wolframite-type NbScO₄ (P2/c, No. 13), (001) plane strained biaxially by -1%
functional: rSCAN
electron effective mass: 1.71 mₑ

ferroelectric orthorhombic HfO₂, under biaxial strain of +2% in the (001) plane, other dimensions fixed
functional: DFT (PBEsol)
electron effective mass: 1.87 mₑ